Calculated properties

formula, symmetry, case, method, result
rhombohedral BaTiO3, R3m, +0.75% uniaxial strain along [11-20], SevenNet-l3i5 (machine-learned potential), strain energy per atom 0.119 meV/atom; uniaxial normal stress (compression negative) 0.281 GPa
SnSe2O6, "P2_1/c, #14", "+2.4% biaxial strain in the (100) plane, other dimensions held", SevenNet-l3i5 (machine-learned potential), strain energy per atom 4.819 meV/atom; mean in-plane normal stress in the tension-positive convention 1.930 GPa
Ca4N2ClI, "R-3m, #166", +2.4% biaxial strain in the (11-20) plane, r2SCAN+D4, strain energy per atom 9.187 meV/atom; mean in-plane normal stress in the tension-positive convention 2.849 GPa
Al3P2As, Imm2, +1.5% biaxial strain in the (100) plane, r2SCAN meta-GGA, strain energy per atom 5.328 meV/atom; mean in-plane normal stress in the tension-positive convention 2.651 GPa
rutile SnO2, -, +1.2% biaxial strain in the (110) plane, DFT (PBEsol), strain energy per atom 5.168 meV/atom; mean in-plane normal stress in the tension-positive convention 5.715 GPa
Nb-Sn-Pb compound Nb10SnPb, "C2/m, #12", -1.5% uniaxial strain along [100], PET-OMAD-S (machine-learned potential), strain energy per atom 1.951 meV/atom; uniaxial normal stress (compression negative) -2.241 GPa
perovskite KMgF3, Pm-3m, +2.25% shear strain between [001] and [110], r2SCAN meta-GGA, strain energy per atom 1.042 meV/atom; shear stress component 1.165 GPa
LaTe2 (lanthanum telluride), "C2/m, #12", +1.5% uniaxial strain along [100], DFT (PBEsol), strain energy per atom 0.263 meV/atom; uniaxial normal stress (compression negative) 0.158 GPa
Sn3S4Se2, "C2/m, #12", -4.5% uniaxial strain along [010], r2SCAN+D3(BJ), strain energy per atom 20.08 meV/atom; uniaxial normal stress (compression negative) -6.139 GPa
Ti-Au-Ga compound TiAuGa, "F-43m, #216", -3.6% biaxial strain in the (001) plane, r2SCAN meta-GGA, strain energy per atom 21.66 meV/atom; mean in-plane normal stress in the tension-positive convention -5.088 GPa
BaNb2O6, C2/m, "-2.4% uniaxial strain along [001], other dimensions held", SevenNet-l3i5 (machine-learned potential), strain energy per atom 4.073 meV/atom; uniaxial normal stress (compression negative) -3.462 GPa
RbTaSCl4, C2, -2% biaxial strain in the (010) plane, r2SCAN meta-GGA, strain energy per atom 1.766 meV/atom; mean in-plane normal stress in the tension-positive convention -0.522 GPa
fergusonite NbLuO4, -, +2% biaxial strain in the (001) plane, DFT (PBEsol), strain energy per atom 5.791 meV/atom; mean in-plane normal stress in the tension-positive convention 3.644 GPa
CuAlSnSe4 (copper aluminum tin selenide), "I-4, #82", +1% biaxial strain in the (001) plane, LAK, strain energy per atom 0.681 meV/atom; mean in-plane normal stress in the tension-positive convention 0.492 GPa
La2Fe2Al2C (lanthanum iron aluminum carbide), "C2/m, #12", +0.8% biaxial strain in the (001) plane, SevenNet-l3i5 (machine-learned potential), strain energy per atom 1.145 meV/atom; mean in-plane normal stress in the tension-positive convention 1.236 GPa
ordered W0.5Mo0.5O3, "R3m, #160", -1% uniaxial strain along [0001], DFT (PBEsol), strain energy per atom 0.642 meV/atom; uniaxial normal stress (compression negative) -1.477 GPa